| compound | space group | functional | formation energy [eV/atom] |
|---|---|---|---|
| tetragonal lanthanum yttrium indium nitride La2YInN | No. 123 | DFT-PBEsol | -1.0 |
| Ni2ZnSb | Fm-3m | DFT-r2SCAN | -0.1 |
| tetragonal hafnium tantalum niobium carbide HfTa2Nb3C6 | No. 123 | PET-MAD-S 1.6 (machine-learned potential) | -0.8 |
| tetragonal intermetallic PtPd2Mg | No. 123 | DFT-PBEsol | -0.5 |